BaSb2S4 in Imm2
functional: r2SCAN+rVV10
E_f: -0.94 eV/atom

ZrICl4 in C2/c, no. 15
functional: optB86b-vdW
E_f: -1.66 eV/atom